amorphous In-Ga-Zn oxide (In:Ga:Zn = 2:1:2), O atom (bonded to 2 In, 1 Ga and 1 Zn; 3.94 Å from the defect) at interstitial H (charge -1; as H on metal; nearest metals In at 1.8 Å, Zn at 1.9 Å, Ga at 2.7 Å, Zn at 2.8 Å and In at 3.6 Å)
functional: r2SCAN
remark: not checked against measurements; a learned potential made the glass; usually not the lowest form at this charge; includes a lasting rearrangement of the glass; without the cell's charged background, about 0.2 eV higher per unit of positive charge; with the core hole its sign may differ
O 1s BE shift (initial state only) vs. mean O BE of the defect-free film: 0.50 eV
O 1s binding energy shift in the initial-state approximation, relative to the same atom without the defect: 0.01 eV

interstitial H near the interface of SiO2 on relaxed Si0.25Ge0.75(001), 1.5 Å into the amorphous SiO2 from interface 2, bonded to 1 O at charge +1, bonded to 1 Si at charge -1, Fermi level at the VBM of Si0.25Ge0.75, against H2 molecules
functional: HISS
remark: one site in one model; not checked against measurements
formation energy, charge state +1: 0.88 eV

wurtzite gallium(III) nitride, Zn–Mn complex (Zn_Ga–Mn_Ga), lowest-energy configuration for each charge state
functional: DD-r²SCAN
remark: not checked against measurements
lowest diagonal component of the elastic dipole tensor in its principal axes, for charge state +1 and a Fermi level at the valence band edge (positive if it swells the crystal): -1.7 eV
intermediate principal value of the elastic dipole tensor (positive = expansive) for charge state +1, Fermi level at the VBM: 1.5 eV
most positive principal value of the elastic dipole tensor for charge state +1, Fermi level pinned at the VBM (positive for an expansive defect): 1.5 eV

fluorinated (-111) surface of monoclinic HfO2 with 18.3 F atoms per nm², ligand transfer F* + B(OCH3)3 → OCH3* + BF(OCH3)2, which hands OCH3 to a top Hf atom (originally bonded to 5 F and 3 O), periodic surface cell, 1.31 nm² in area
functional: ωB97M-V//r²SCAN+rVV10
remark: r2SCAN+rVV10 missed its lab check on barriers; a higher saddle may lie on the way; the barrier may be largely the molecule's release from another site; the starting site has a lower form; the surface is metastable, as it has a lower form
Ea from the adsorbed state: 1.00 eV
energy of the TS referenced to the separated reactants: -0.03 eV

reaction Ni(acac)2(g) + 3/2 HCHO(g) → Ni(s) + 3 C2H2(g) + 11/2 CO(g) + 11/2 H2(g), acac: acetylacetonate
functional: r²SCAN+rVV10//rev-vdW-DF2
remark: this method missed its lab check, putting depositions too far uphill
ΔE_elec of reaction: 15.29 eV
Gibbs free energy of reaction at 200 °C and 1 bar partial pressure of each gas: 5.67 eV
Gibbs free energy of reaction at 300 °C and 1 bar partial pressure of each gas: 4.01 eV
Gibbs free energy of reaction at 400 °C and 1 bar partial pressure of each gas: 2.34 eV

clean (10-10) surface of AlN, surface N atom (bonded to 3 Al, and to C of the adsorbate; 0.2 Å above the adsorbate-free surface's top heavy atom) beside intact adsorbed hexafluoroacetylacetone (enol), coverage = 1.08/nm2
functional: HSE06 ΔSCF on r²SCAN+rVV10 geometries
remark: its lab check passed, but had no case like this; at best metastable, as a reacted form is lower
N 1s binding energy (referenced to the vacuum level of the adsorbate-free surface, calibrated to one measured line): 402.70 eV
nitrogen 1s core-electron binding energy shift (ΔCEBE) from the same level in the substrate: 1.58 eV

an O vacancy near the interface of amorphous Al2O3 on ZnO(11-20), 2.1 Å into the amorphous Al2O3 from interface 1, at a site bonded to 3 Al
functional: HSE06
remark: one site in one model; a charge may be bound only by the small cell
total spin magnetic moment (q = +1): 1 μB
minimum Al–Al distance across the vacancy (q = +1): 2.65 Å
largest atomic Hirshfeld spin population, on Al, charge state +1: 0.17 μB

amorphous GaZnO_x (Ga/Zn = 5/1), Ga atom (with a share of the trapped electrons; neighbours O at 1.85, 1.91 and 1.97 Å; nearest metal Zn at 2.51 Å; 4.21 Å from the defect) at interstitial H (charge -1; as a hydroxyl; nearest metals Ga at 2.4 Å, Ga at 2.6 Å, Zn at 2.6 Å, Ga at 2.7 Å and Zn at 2.9 Å)
functional: HSE06 ΔSCF on r²SCAN geometries
remark: not checked against measurements; a learned potential made the glass; metals trap two of the electrons; includes a lasting rearrangement of the glass; without the cell's charged background, about 0.2 eV higher per unit of positive charge
Ga 2p binding energy relative to the average for gallium in the defect-free film: -0.23 eV